First-principles data

r2SCAN+rVV10 with HSE06 band edges run on β-selenium(IV) oxide [Pmc2_1, no. 26], H interstitial (H_{i}), in the growth that favours it most (remark: The perfect crystal gains by a distortion that a defect or a carrier set off in another calculation, so it is probably unstable at 0 K, and these numbers are for the undistorted form) finished: defect formation energy at the valence band maximum (q = +1) = -1.94 eV, defect formation energy at the valence band maximum (q = 0) = 1.30 eV, defect formation energy at the valence band maximum (q = -1) = 4.56 eV
r2SCAN with HSE06 band edges run on LaCuOS [P4/nmm], La on Cu's site, in the growth that favours it most (remark: further charges may be stable) finished: defect formation energy at the valence band maximum (q = -1) = 8.72 eV